When a single Ir adatom on monolayer MoTe2 is calculated with DFT-PBEsol (remark: the same calculation in r2SCAN+rVV10 missed its lab check on metal adatoms), the Ead, free-atom reference (negative for exothermic adsorption) is -4.262 eV.
We ran HSE06-D3(BJ)//r2SCAN+rVV10 on the reaction As (adatom) + Sb (top layer) → As (top layer) + Sb (adatom) (incorporation of an adatom) on clean GaSb(110) surface (1.58 nm² cell) (remark: not checked against measurements; includes a rearrangement of the surface) and found that its incorporation energy (negative if favorable) is -0.26 eV.
We ran DFT-r2SCAN on an O atom (of a hydroxyl; neighbours In at 2.18 Å (which has 5 O), In at 2.21 Å (5 O); H at 0.970 Å; 0.97 Å from the defect) at interstitial H (charge -1; as a hydroxyl; nearest metals Ga at 2.3 Å, In at 2.5 Å, In at 2.5 Å, In at 2.8 Å and Ga at 3.1 Å) in a-In-Ga-O (cation ratio In:Ga = 1:2) (remark: not checked against measurements; a learned potential made the glass; metals trap two of the electrons, and in HSE06 such forms are almost never as stable as charge +1; includes a lasting rearrangement of the glass; without the cell's charged background, about 0.2 eV higher per unit of positive charge; with the core hole its sign may differ) and found that its initial-state contribution to the O 1s binding energy shift from the average over O atoms in the defect-free film is -0.13 eV and its defect-induced initial-state shift in the O 1s binding energy of the same atom is 0.60 eV.
We ran r2SCAN+rVV10 on substitutional C at a Si site of the coincidence interface joining Si-terminated CoSi₂(111) to two graphene layers (one solute atom per 1.10 nm², matched at 3:7 surface cells, rotated by 10.9°, graphene strained by 0.1% and 0.1%) (remark: not checked against measurements; an idealized interface, with no sites tried inside the graphene) and found that its surface segregation energy of a substitutional solute from bulk CoSi₂ onto the CoSi₂ fracture surface (< 0 when bound) is -0.73 eV.